Computed values

β-Ga$_{2}$O$_{3}$(001) slab in vacuum (6 cation layers, bulk space group C2/m), 2×1 slab supercell, top and bottom each binding 5 H$_{2}$O per 37 Å² cell, (hkl) in the 12.2 × 3.0 × 5.8 Å setting by r2SCAN on r2SCAN+rVV10 geometries (remark: not checked against measurements) => energy relative to the bulk β (C2/m) phase and free H2O at 0 K -204.1 meV per cation